Crystal  Space group  Case  Theory  Remark  Engineering shear strain γm corresponding to the stress maximum [%]
LN  R3c, rhombohedral  LiNbO3 prototype, fully relaxed shear in the (01-12)[01-1-1] slip system  DFT (r2SCAN)  not checked against measurements; the functionals may not fail in the same way  15.8
titanium mononitride  Fm-3m, cubic  shear plane (110), shear direction [001], remaining stresses zero  DFT-PBEsol  not checked against measurements; in r2SCAN an instability sets in before the peak  42
silicon  Fd-3m, cubic  shear plane (110), shear direction [1-10], remaining stresses zero  RPBE  not checked against measurements  31.5
gallium(III) nitride  P63mc, hexagonal  WZ, (10-11)[-12-10] shear loading, other σij = 0  DFT (r2SCAN)  not checked against measurements  31.5
germanium  Fd-3m, cubic  shear plane (110), shear direction [1-10], remaining stresses zero  DFT (r2SCAN)  not checked against measurements  31.5
ruthenium metal  P63/mmc, hexagonal  shear plane (10-10), shear direction [0001], remaining stresses zero  RPBE  not checked against measurements  13.4
C  Fd-3m  in shear on (111) along [11-2], other stresses relaxed  DFT (r2SCAN)  not checked against measurements  31.5
zirconium diboride  P6/mmm, hexagonal  AlB2 prototype, fully relaxed shear in the (11-22)[-1-123] slip system  DFT-PBEsol  not checked against measurements  35
niobium mononitride  Fm-3m, cubic  shear plane (110), shear direction [1-10], remaining stresses zero  RPBE  not checked against measurements; in r2SCAN the structure is unstable, or nearly so, even before it's strained; earlier instabilities weren't tested  17.5
molybdenum  Im-3m, cubic  shear plane (123), shear direction [11-1], remaining stresses zero  DFT (r2SCAN)  not checked against measurements  24.5
iridium  Fm-3m, cubic  shear plane (111), shear direction [-1-12], remaining stresses zero  DFT-PBEsol  not checked against measurements; in r2SCAN an instability sets in before the peak  19.3
metallic rhodium  Fm-3m, cubic  shear plane (111), shear direction [1-10], remaining stresses zero  RPBE  not checked against measurements  15.1